Simulation summary

| crystal | system | method | remark | adsorption energy before reaction (negative if bound) [eV] | reaction energy (from the separated reactants to the separated products) [eV] | reaction energy (from the separated reactants to the separated products, at the best site found) [eV] | reaction energy (from the separated reactants to the adsorbed products, before desorption) [eV] | desorption energy of the gaseous product [eV] |
|---|---|---|---|---|---|---|---|---|
| (101) surface of α-cristobalite SiO₂ with 4.9 Q³ silanols per nm² | reaction O-Sn(iPr)(NMe2)2* + NH3 → O-Sn(iPr)(NH2)(NMe2)* + HNMe2 (co-reactant's ligand exchange; following O-H* + Sn(iPr)(NMe2)3 → O-Sn(iPr)(NMe2)2* + HNMe2; the grafted Sn is bonded to one O of the surface), 1.63 nm² supercell | rev-vdW-DF2//r²SCAN+rVV10 | not checked against measurements | -0.63 | 0.24 | -0.06 | -0.25 | 0.49 |